First-principles data

Cu5InTe (space group No. 123), in the Ni5InTe lattice by GGA-PBEsol -> basal-plane resistivity due to electron-phonon scattering at room temperature 8.977 uOhm cm, ρ_ph(300 K) along c 14.31 uOhm cm, λ 0.224, electron mean free path λ (300 K) 15.23 nm
CsNaZn2P2 (space group P-3m1) by mTASK -> conduction-band effective mass 0.46 m₀